Calculated properties

| Compound | Space group | Theory | Shear modulus [GPa] | Modulus of elasticity in tension [GPa] | Negative ratio of transverse to axial strain | Volumetric mass density [g cm⁻³] | Bulk modulus under hydrostatic loading [GPa] | Elastic anisotropy (universal index) |
|---|---|---|---|---|---|---|---|---|
| Ca2Rh2Sn | C2/c | r²SCAN | 31.4 | 82.8 | 0.32 | 6.07 | 72.8 | 0.41 |